First-principles data

Cl-terminated monoclinic HfO2(-111) (2.3 terminal and 6.9 bridging Cl nm⁻²), tetrakis(dimethylamido)hafnium adsorbed, 1.31 nm² cell by optB88-vdW//r2SCAN+rVV10 (remark: not checked against measurements; includes the strain of a crowded layer) → molecular ΔE_ads (negative for binding) -0.94 eV
bare TiN(100) surface, MoCl5 adsorbed on a full inhibitor layer of trichloro(propyl)silane (bound by Si(nPr)Cl3 → SiC3H7Cl2* + Cl*; 1.7 per nm²), 1.78 nm² cell by r2SCAN+rVV10 → shortest Mo–Cl distance between the molecule and an inhibitor (Mo in the molecule, Cl in the inhibitor) 2.50 Å, shortest adsorbate–surface Cl–Ti distance (Cl of the adsorbate, Ti of the surface) 2.41 Å, Mo height of the precursor above the pristine layer's top heavy atom -0.7 Å, Q_Bader(adsorbate) -1.00 e